## sphalerite ZnSe, vacancy on the Zn sublattice ($\mathrm{V_{Zn}}$), total magnetic moment 0 μB for q = 0 and 1 μB for q = -1, metastable configuration at q = -1
HSE06 results
(−/0) thermodynamic transition level above the valence band edge: 0.63 eV
(−/0) thermodynamic transition level below the conduction band edge: 1.79 eV

## Si$_{2}$N$_{2}$O [Cmc2$_{1}$], Ni atom occupying a Si lattice site ($\mathrm{Ni_{Si}}$), total spin moment of 4 μB in the 0 charge state and 3 μB in the -1 charge state
HISS results
remark: the spin is unsure; this method missed its lab check
(−/0) thermodynamic transition level above the valence band edge: 1.51 eV
(−/0) thermodynamic transition level below the conduction band edge: 5.92 eV

## GaAlSb$_{2}$ [P-4m2], Mo atom occupying an Al lattice site ($\mathrm{Mo_{Al}}$), ordered phase of the alloy
r2SCAN+rVV10 with HSE06 band edges results
remark: spin-orbit coupling matters here, and is left out; less sure for a partly filled d or f shell
(0/+) thermodynamic transition level above the valence band edge: 0.67 eV
(0/+) thermodynamic transition level below the conduction band edge: 0.42 eV
(−/0) thermodynamic transition level above the valence band edge: 0.97 eV
(−/0) thermodynamic transition level below the conduction band edge: 0.12 eV

## WO$_{3}$ [P2$_{1}$/c], Cd atom occupying a W lattice site ($\mathrm{Cd_{W}}$)
DD-RSH-CAM results
remark: a charge may not be stable; the carriers may be the host's own
(3+/4+) thermodynamic transition level above the valence band edge: 1.35 eV
(3+/4+) thermodynamic transition level below the conduction band edge: 2.51 eV

## Ni_i in amorphous LaAlO$_{3}$, averaged over the lowest-energy site in each cell
HSE06 on r2SCAN geometries results
remark: not checked against measurements; a learned potential made the glass; charge or spin leaves the guest in some cells
(−/0) thermodynamic transition level above the valence band edge: 4.56 eV

## zinc-blende CdTe [F-43m], Si on Cd's site
r2SCAN+rVV10 with HSE06 band edges results
remark: spin-orbit coupling matters here, and is left out; a charge may not be stable
(+/2+) thermodynamic transition level above the valence band edge: 0.90 eV
(+/2+) thermodynamic transition level below the conduction band edge: 0.67 eV
(0/+) thermodynamic transition level above the valence band edge: 1.14 eV
(0/+) thermodynamic transition level below the conduction band edge: 0.44 eV

## InAl$_{3}$P$_{4}$ [P-43m], interstitial C ($\mathrm{C_{i}}$), ordered phase of the alloy
HSE06 results
remark: a lower state may be missing; a charge may not be stable; the host's gap may be too narrow; this method missed its lab check
(+/2+) thermodynamic transition level above the valence band edge: 0.16 eV
(+/2+) thermodynamic transition level below the conduction band edge: 2.24 eV
(2−/−) thermodynamic transition level above the valence band edge: 2.39 eV
(2−/−) thermodynamic transition level below the conduction band edge: 0.01 eV

## cubic SrTiO$_{3}$ [Pm-3m], Gd atom occupying a Ti lattice site ($\mathrm{Gd_{Ti}}$)
DD-RSH-CAM results
remark: this method missed its lab check; 4f levels left out
(−/+) thermodynamic transition level above the valence band edge: 1.19 eV
(−/+) thermodynamic transition level below the conduction band edge: 3.08 eV

## monoclinic ZrO$_{2}$, Ga atom occupying a Zr lattice site ($\mathrm{Ga_{Zr}}$), total spin moment of 1 μB in the 0 charge state and 0 μB in the -1 charge state
r2SCAN results
remark: the same atoms are lower as another defect; this method missed its lab check
(−/0) thermodynamic transition level above the valence band edge: 0.15 eV
(−/0) thermodynamic transition level below the conduction band edge: 4.00 eV

## diamond cubic Si [Fd-3m], B on Si's site next to Pt on Si's site, net spin 0 μB at charge +1 and 1 μB at charge 0
HSE06 results
(0/+) thermodynamic transition level above the valence band edge: 0.27 eV
(0/+) thermodynamic transition level below the conduction band edge: 0.87 eV

## HfZrO$_{4}$ [P2$_{1}$], Pt atom occupying a Zr lattice site ($\mathrm{Pt_{Zr}}$), ordered phase of the alloy
r2SCAN with HSE06 band edges results
remark: spin-orbit coupling matters here, and is left out; less sure for a partly filled d or f shell; the host's gap may be too narrow
(0/+) thermodynamic transition level above the valence band edge: 1.16 eV
(0/+) thermodynamic transition level below the conduction band edge: 4.55 eV
(−/0) thermodynamic transition level above the valence band edge: 2.82 eV
(−/0) thermodynamic transition level below the conduction band edge: 2.88 eV
(2−/−) thermodynamic transition level above the valence band edge: 3.07 eV
(2−/−) thermodynamic transition level below the conduction band edge: 2.63 eV

## tellurobismuthite (Bi$_{2}$Te$_{3}$), C atom occupying a Te lattice site ($\mathrm{C_{Te}}$), 6c site, 3 Bi and 2 Te neighbors at an average distance of 3.36 Å
HSE06 results
remark: spin-orbit coupling matters here, and is left out; may be too deep; this method missed its lab check
(−/+) thermodynamic transition level above the valence band edge: 0.19 eV
(−/+) thermodynamic transition level below the conduction band edge: 0.67 eV

## zinc-blende InP, Bi atom occupying an In lattice site ($\mathrm{Bi_{In}}$), total spin moment of 0 μB in the +2 charge state and 1 μB in the +1 charge state
HSE06 results
(+/2+) thermodynamic transition level above the valence band edge: 0.29 eV
(+/2+) thermodynamic transition level below the conduction band edge: 1.06 eV

## yttrium aluminum garnet (Y$_{3}$Al$_{5}$O$_{12}$), Nb atom occupying an Al lattice site ($\mathrm{Nb_{Al}}$), site 16a, first coordination shell 6 × O, average site–O distance 1.92 Å
r2SCAN with HSE06 band edges results
remark: less sure for a partly filled d or f shell; a charge may not be stable; the carriers may be the host's own; the host's gap may be too narrow
(2−/−) thermodynamic transition level above the valence band edge: 6.17 eV
(2−/−) thermodynamic transition level below the conduction band edge: 0.08 eV

## Mg$_{3}$CdTe$_{4}$ [P-43m], Au atom occupying a Mg lattice site ($\mathrm{Au_{Mg}}$), ordered phase of the alloy
r2SCAN+rVV10 with HSE06 band edges + a polaron self-interaction correction results
remark: spin-orbit coupling matters here, and is left out; less sure for a partly filled d or f shell; may be too deep; the host's gap may be too narrow; this method missed its lab check
(−/0) thermodynamic transition level above the valence band edge: 1.13 eV
(−/0) thermodynamic transition level below the conduction band edge: 1.62 eV

## quartz (SiO$_{2}$) [P3$_{2}$21], C-Cu pair ($\mathrm{C_{O}}$–$\mathrm{Cu_{i}}$), lowest formation energy configuration for each q
r2SCAN results
remark: not checked against measurements
(−/0) thermodynamic transition level above the valence band edge: 4.57 eV
pressure coefficient of ε(0/-1) − E$_{V}$: 6 meV/GPa
pressure derivative of the (0/-1) level depth below the conduction-band minimum: 87 meV/GPa

## Al$_{8}$SbAs$_{7}$ [F-43m], C atom occupying a Sb lattice site ($\mathrm{C_{Sb}}$), ordered phase of the alloy
HSE06 + a hydrogenic model with r2SCAN's band mass results
remark: not checked against measurements
(−/0) thermodynamic transition level above the valence band edge: 0.08 eV
(−/0) thermodynamic transition level below the conduction band edge: 1.59 eV

## cristobalite-like GeSe$_{2}$ [I-42d], interstitial Ti ($\mathrm{Ti_{i}}$)
HSE06 results
remark: a lower state may be missing; less sure for a partly filled d or f shell; a charge may not be stable; the host's gap may be too narrow; this method missed its lab check
(2+/3+) thermodynamic transition level above the valence band edge: 0.13 eV
(2+/3+) thermodynamic transition level below the conduction band edge: 2.31 eV

## BiSbTe3 [P2/m], C on Sb's site, an ordered alloy
r2SCAN+rVV10 with HSE06 band edges results
remark: an unsure finite-size correction; spin-orbit coupling matters here, and is left out; a charge may not be stable; this method missed its lab check
(0/+) thermodynamic transition level above the valence band edge: 0.25 eV
(0/+) thermodynamic transition level below the conduction band edge: 0.35 eV
(−/0) thermodynamic transition level above the valence band edge: 0.41 eV
(−/0) thermodynamic transition level below the conduction band edge: 0.19 eV

## ScAl7N8 [Cm], Au on Al's site, an ordered alloy, on the 2a site with 4 N neighbours at a mean 1.91 Å
HSE06 results
remark: spin-orbit coupling matters here, and is left out; less sure for a partly filled d or f shell; the host's gap may be too narrow
(0/+) thermodynamic transition level above the valence band edge: 1.17 eV
(0/+) thermodynamic transition level below the conduction band edge: 4.18 eV
(−/0) thermodynamic transition level above the valence band edge: 1.91 eV
(−/0) thermodynamic transition level below the conduction band edge: 3.43 eV
(2−/−) thermodynamic transition level above the valence band edge: 2.48 eV
(2−/−) thermodynamic transition level below the conduction band edge: 2.87 eV

## 4H-SiC, P-vacancy pair ($\mathrm{P_{C}}$–$\mathrm{V_{C}}$), C(h)–C(h) pair, M = 1 μB (q = 0), M = 0 μB (q = -1)
r2SCAN results
remark: one charge is never the lowest (negative U); this method missed its lab check
(−/0) thermodynamic transition level above the valence band edge: 1.78 eV
(−/0) thermodynamic transition level below the conduction band edge: 0.82 eV

## 3C-GaP, Cd-Zn pair ($\mathrm{Cd_{Ga}}$–$\mathrm{Zn_{Ga}}$), lowest formation energy configuration for each q
DD-r2SCAN results
remark: the pair may not be bound; not checked against measurements
(2−/−) thermodynamic transition level above the valence band edge: 0.56 eV
pressure coefficient of ε(-1/-2) − E$_{V}$: 4 meV/GPa
pressure derivative of the (-1/-2) level depth below the conduction-band minimum: -22 meV/GPa

## α-Al2O3 [R-3c], Sc on Al's site, net spin 1 μB at charge +1 and 0 μB at charge 0
HISS results
remark: this method missed its lab check
(0/+) thermodynamic transition level above the valence band edge: 0.59 eV
(0/+) thermodynamic transition level below the conduction band edge: 8.85 eV

## InGaZnO$_{4}$ [P2/m], N-vacancy pair ($\mathrm{N_{O}}$–$\mathrm{V_{Zn}}$), cations ordered, before electron capture at the O site with 3 In + 1 Zn (2.12 Å mean bond length), after it at the O site with 2 Ga + 2 Zn (1.99 Å mean bond length), net moment 0 μB at charge +3 and 1 μB at charge +2
HSE06 results
remark: it has rearranged away from the named sites; the same atoms are lower as another defect
(2+/3+) thermodynamic transition level above the valence band edge: 1.63 eV
(2+/3+) thermodynamic transition level below the conduction band edge: 1.39 eV